SiO2 (amorphous, 4.1 surface OH per nm²), C atom (in a molecule with no bond to the surface; bonded to 2 H, N and C; one of 4 alike) of intact adsorbed SiH2(NEt2)2, coverage 0.69 per nm²; r2SCAN ΔSCF on r2SCAN+rVV10 geometries (remark: not checked against measurements; one small patch, and a learned potential made the glass; the surface is metastable, as it has a lower form); C 1s CLS relative to the free SiH2(NEt2)2 molecule, C bound to 2 H, N and C: -0.15 eV
6-layer WS2 in AbA BcB AbA CaC BcB CaC stacking, sites lettered from the bottom, anions in capitals; r2SCAN+rVV10; cell parameter a (kept at the isolated-layer value): 3.173 Å; potential step (top vacuum minus bottom vacuum): 57.7 mV; vertical 2D polarization (up is positive): 0.511 pC/m
monoclinic HfO2 (P21/c), vacancy of Hf next to a vacancy of O, on the O site with 3 Hf neighbours at a mean 2.08 Å, net spin 0 μB at charge -2 and 1 μB at charge -3, in a metastable form at charge -3; HSE06 hybrid DFT (remark: the host also self-traps holes; such values missed their lab check); emission FWHM at 0 K for hole capture in charge state -3: 0.54 eV
magnesium aluminium oxide (#227), spinel structure, in tension along [100], other stresses relaxed; RPBE (remark: not checked against measurements; in r2SCAN an instability sets in before the peak); engineering strain at the peak of the tensile stress–strain curve: 20 %
the reaction O2* → 2 O* on Ru(10-15) precovered with 2.4 Me-amd per nm², 1.69 nm² cell, Me-amd: N,N'-dimethylacetamidinate; rev-vdW-DF2 (remark: this method missed its lab check on clean surfaces' barriers); reverse activation energy relative to the separately adsorbed products: 3.50 eV
polar orthorhombic (Pca21) HfO2 with Se on 3.12% of the anion sites, stress-free, Hf32O62Se2 cell; r2SCAN+rVV10; ⟨ε^S⟩, static relative permittivity: 23.4; static relative permittivity ε_r along the long axis a at constant strain: 20.4; constant-strain static dielectric constant, b-axis component: 23.7; ε_33^S (static, polar axis c): 26.3
adsorbate-free Si(100) with tilted dimers in a p(2×2) arrangement, band of the antisymmetric Hf-Cl stretch of Cl bonded to Hf (mixed with the motion of the slab's own bonds; one mode per cell) at the reacting site after the step HfCl3* → HfCl2* + Cl* (earlier: HfCl4 dissociates at its bond to Cl), 1.2 nm² cell; DFT (PBEsol) (remark: the product may have lower forms; less sure, as it couples to atoms that were held); harmonic wavenumber: 395 1/cm
amorphous Ga2O3, O atom (bonded to 3 Ga; 3.44 Å from the defect) at interstitial H (charge -1; as a hydroxyl; nearest metals Ga at 2.4 Å, Ga at 2.4 Å, Ga at 2.9 Å, Ga at 3.3 Å and Ga at 3.4 Å); HSE06 on r2SCAN geometries (remark: such values missed their lab check; a learned potential made the glass; metals trap two of the electrons; includes a lasting rearrangement of the glass); oxygen-17 quadrupolar coupling C_Q: 5.77 MHz
(001)-oriented polar orthorhombic Hf0.5Zr0.5O2 (space group Pca2_1) between short-circuited titanium-terminated TiB2(0001) electrodes, 8 cation planes thick, ordered alloy, AlB2-type TiB2 strained to fit the film, abrupt single-domain model, polarization counted from cubic fluorite, polarized from bottom to top, with one O moved from the film's outermost layer into the electrode at the top interface, one per 79 Å², neutral cell; RPBE on r2SCAN+rVV10 geometries (remark: the same calculation in r2SCAN+rVV10 missed its lab check; includes a change in the film far from the defect); energy to transfer that O atom into the electrode: 6.40 eV
clean (010)-oriented NiSi surface (Pnma convention, b shorter than a and c), surface Ni atom (bonded to 4 Si, and to 2 C of the adsorbate; 0.2 Å above the adsorbate-free surface's top heavy atom) beside intact adsorbed CoCp(CO)2, coverage 0.89 per nm²; PBEsol ΔSCF on r2SCAN+rVV10 geometries (remark: its lab check passed, but had no case like this; the thin slab distorts; the surface is metastable, as it has a lower form; partly dissociated, with a bond stretched by over 18%); Ni 2p3/2 binding energy shift relative to the substrate peak: -0.54 eV
diffusion of carbon in bulk copper; r2SCAN meta-GGA (remark: this method missed its lab check); activation energy for diffusion (including any defect formation energy): 1.16 eV
hydroxylated α-Al2O3 (0001) facet with bridge-bonded OH at a surface concentration of 15.3/nm², intact adsorbed Al(iBu)3, coverage 0.73 per nm²; r2SCAN on r2SCAN+rVV10 geometries; vacuum level with the adsorbate relative to that of the adsorbate-free surface: 0.79 eV
iridium (#225), (111) cleavage through a layer of substitutional Os on Ir sites, 3.91 Os per nm² or 1 per 4 primitive cells of the plane, neutral cell, cut between atomic planes 2.22 Å apart; r2SCAN meta-GGA; rigid separation energy in the large-separation limit: 5.346 J m-2
CH3CH2I* → C2H5* + I* on Rh(111) precovered with 1.3 hfac nm⁻², 1.57 nm² cell, hfac: hexafluoroacetylacetonate; RPBE//rev-vdW-DF2 (remark: any barrier to entering the layer is left out; further bonds break past the saddle); transition-state energy referenced to the vapour-phase reactant: -0.10 eV
gallium mononitride, F_i-Li_Ga pair, net spin 0 μB at charge +1 and 1 μB at charge 0; HSE06 hybrid DFT (remark: the same atoms are lower as another defect; the spin is unsure; may be a broken-symmetry spin state; the carrier's state changes on the way, so the curve is extrapolated; the carrier changes its orbital on the way; from an extrapolated curve; such barriers missed their lab check, and real ones can be far lower); classical barrier to electron trapping by the defect in charge state +1, from configuration-coordinate curves: 1.63 eV; Marcus barrier for conduction-band electron capture by the +1 charge state: 1.43 eV
gaseous MoBr2(CO)4, name: dibromotetracarbonylmolybdenum; binary-encounter-Bethe (BEB) theory on Hartree-Fock orbitals with an ωB97M-V threshold (remark: not checked against measurements); total EI cross section (10 eV): 0.396 Å²; total EI cross section (12 eV): 1.43 Å²
2×2 adatom structure of clean Ge(111), reaction PH2C(CH3)3(g) → PH2* + C(CH3)3* (dissociative adsorption; PH2 goes to the Ge rest atom and C(CH3)3 to the Ge adatom) at an adatom and the nearest rest atom (bare Ge and bare Ge), 1.66 nm² cell; transition-state theory on HSE06-D3(BJ)//r2SCAN+rVV10 (remark: r2SCAN+rVV10 missed its lab check on barriers); log10[k(300 °C)/s⁻¹], starting from the adsorbed state: -2.1; log10[k(400 °C)/s⁻¹], starting from the adsorbed state: 0.1; log10[k(500 °C)/s⁻¹], starting from the adsorbed state: 1.7